| Formula | Space group | Case | Functional | Remark | Result |
|---|---|---|---|---|---|
| GaP (gallium(III) phosphide) | - | V_{P}-Te_{P} complex, charge +1, spin 1/2, about C1 symmetry, nucleus: P with 4 Ga at 2.35 to 2.36 Å, 5.91 Å from the atom with the most spin | DD-PBE0 on HSE06 geometries | this charge is never the stable one | Voronoi atomic spin population ρ 0.032 electrons |
| the reaction Ni(acac)2* + H* → Ni(acac)* + Hacac* on Al/Ni-terminated NiAl(110) precovered with 11.0 H per nm² | - | 1.64 nm² cell, Hacac: acetylacetone (enol), acac: acetylacetonate | r2SCAN+rVV10//rev-vdW-DF2 | the same calculation in rev-vdW-DF2 missed its lab check on clean surfaces' barriers; a lower path, on which other bonds change too, may exist; only an estimate, as no saddle converged | energy barrier measured from the isolated adsorbed reactants 1.20 eV |
| single Sb adatom at a close-packed step of fcc Co(100) | - | - | r2SCAN+rVV10 | - | adatom energy at the step bottom relative to the terrace -0.520 eV |
| gas-phase dissociative ionization e⁻ + VCp(OH) → V(OH) + Cp⁺ + 2 e⁻ | - | - | CCSD(T)//ωB97X-D3(BJ) | not checked against measurements | thermodynamic threshold energy at 0 K 13.30 eV |
| TiN | Fm-3m | ordered alloy with Hf on 1 of 8 Ti sites, neutral Ti7HfN8 cell of symmetry Fm-3m, in tension along [100], other stresses relaxed | DFT (PBEsol) | - | true tensile stress σ at ε = 13.7% 34.5 GPa; true tensile stress σ at ε = 15% 34.4 GPa; true tensile stress σ at ε = 17.5% 33.6 GPa |
| (Zn, O)-codoped Al0.67Sc0.33N in the layered hexagonal structure (buckling fixed at zero, 2.08% cation and 2.08% anion substitution, respectively) | - | unstressed, disorder represented by a single Al31Sc16ZnN47O quasirandom cell | DFT (r2SCAN) | not checked against measurements | energy above the wurtzite phase 84.4 meV per formula unit |
| In-doped layered hexagonal GaN (16.7% of cation sites, layers held flat) | - | lattice-matched in plane to wurtzite (0001), biaxially strained by 0%, one SQS supercell (Ga40In8N48) | DFT (LDA) | not checked against measurements | energy relative to the wz film 554.5 meV per formula unit |
| Pca2₁ Hf0.5Zr0.5O2 with Ca on 6.25% and Ta on 12.5% of the cation sites | - | zero external stress, one special quasi-random Hf13Zr13Ta4Ca2O64 cell, domain-wall-free switching with interchange of the spacer and polar layers | DFT (PBEsol) | not checked against measurements | relative energy of the reversed state (initial state = 0, dopants not redistributed) 4.0 meV per formula unit; ½ΔP on switching, c-axis component 53.7 μC/cm² |
| MoOCl4* → MoOCl3* + Cl* step on Si-terminated Mo3Si(110) at a N(CH3)2 precoverage of 3.0 nm⁻² | - | 1.35 nm² of surface per periodic cell | rev-vdW-DF2 | the layer rearranges into a higher form than its reference, and a lower one may exist | Mo-Cl bond length in the transition state (breaking bond) 3.16 Å; imaginary frequency of the transition state (magnitude, rigid slab) 51 cm-1; net Bader charge on the adsorbate in the activated complex -2.52 e; zero-point vibrational energy correction to the forward reaction barrier -0.01 eV |
| CuAu-I ordered In0.5Ga0.5As | P-4m2, #115 | V_{In}-Si_{In} complex, In and Ga in alternate (001) planes (the real alloy is mostly random), charge -2, Cs symmetry, local vibrational mode: the 3rd highest of 3 | DFT (r2SCAN) | - | harmonic vibrational wavenumber 335 cm-1; harmonic mode frequency ω (64-site supercell, Brillouin zone sampled at one point) 334 cm-1; harmonic frequency with the defect's ²⁸Si replaced by ³⁰Si 326 cm-1 |
| clean silicon (111) surface with a 2×2 array of adatoms | - | reaction PH2C(CH3)3(g) → PH2* + C(CH3)3* (dissociative adsorption; PH2 goes to the Si rest atom and C(CH3)3 to the Si adatom) at an adatom and the nearest rest atom (bare Si and bare Si), cell cross-section 1.54 nm² parallel to the surface | RPBE//r2SCAN+rVV10 | not checked against measurements | energy of the product relative to the separated reactants -1.55 eV |
| hydroxylated anatase TiO2(001) at a terminal OH coverage of 4.7 nm⁻² | - | Ti atom (in C12H30N3Ti; bonded to 3 N, and to O of the surface) of the adsorbed product of the step O-H* + Ti(NEt2)4 → O-Ti(NEt2)3* + HNEt2, surface concentration Γ = 0.78 nm⁻² | r2SCAN ΔSCF on r2SCAN+rVV10 geometries | not checked against measurements; the real surface's full reconstruction is left out; the product may have lower forms; less sure for a transition metal in a compound | core-level Ti 2p3/2 binding-energy shift (relative to Ti bonded to 4 N in gaseous Ti(NEt2)4) 0.40 eV; initial-state part of the Ti 2p3/2 shift (relative to Ti bonded to 4 N in gaseous Ti(NEt2)4) 1.11 eV; final-state (screening) part of the Ti 2p3/2 shift (relative to Ti bonded to 4 N in gaseous Ti(NEt2)4) -0.71 eV |
| hydroxylated α-cristobalite SiO2(101) (single silanols, 4.9 OH/nm²) | - | band of the antisymmetric C-H stretch of CH2 bonded to C and Zn (mixed with the antisymmetric C-H stretch of CH3 bonded to C; one mode per cell) at the reacting site after the step Hf-O-H* + ZnEt2 → Hf-O-ZnEt* + C2H6 (earlier: HfCl4 binds at O-H and loses Cl as HCl, then H2O replaces the grafted group's Cl with OH, releasing HCl (three times)), cell covering 1.6 square nanometres | rev-vdW-DF2 | not checked against measurements; the product may have lower forms | IR band intensity per simulation cell (electric field along the surface normal) 4.8 km/mol |
| Si dangling bond (backed by three O) with added NH2 near the interface of SiO2 on Si0.5Ge0.5(001) strained to Si | - | 3.2 Å from interface 2 on the amorphous SiO2 side | DFT (r2SCAN) | one site in one model; the site was built around H, so may be tight; a lower structure may be missing; its depth differs with its charge; not checked against measurements | binding energy (positive if bound) relative to a free NH2 radical, charge 0 before and after 4.94 eV; Eb(NH2) relative to the isolated NH2 radical, Eb > 0 if bound, EF = EV of Si0.5Ge0.5 4.94 eV; Eb (>0 bound, free NH2 radical reference) at midgap EF of Si0.5Ge0.5 4.94 eV; binding energy (positive if bound) relative to a free NH2 radical, Fermi level at the CBM of Si0.5Ge0.5 4.94 eV |
| bare Si(001)-2×1 surface | - | reaction SnH4(g) → SnH3* + H* (dissociative adsorption) at the two atoms of one dimer (bare Ge and bare Ge), cell cross-section 2.36 nm² parallel to the surface | transition-state theory on HSE06-D3(BJ)//r2SCAN+rVV10 | r2SCAN+rVV10 missed its lab check on barriers | log₁₀ of the first-order rate constant for reaction from the adsorbed state, in s⁻¹, at 400 °C 9.1; log₁₀ of the first-order rate constant for reaction from the adsorbed state, in s⁻¹, at 600 °C 9.6; log₁₀ of the first-order rate constant for reaction from the adsorbed state, in s⁻¹, at 800 °C 10.0; log₁₀ of the first-order rate constant for reaction from the adsorbed state, in s⁻¹, at 1000 °C 10.2 |
| hydroxylated MgO(111) surface (13.1 bridging OH/nm²) | - | band of the O-H stretch of hydrogen-bonded OH bonded to three Mg (3 modes per cell) at the reacting site after the step O-H* + HfCl4 → O-HfCl3* + HCl, cell covering 0.9 square nanometres | rev-vdW-DF2 | such values missed their lab check in r2SCAN+rVV10; the product may have lower forms | harmonic freq. (intensity-weighted avg.) 3580 cm-1 |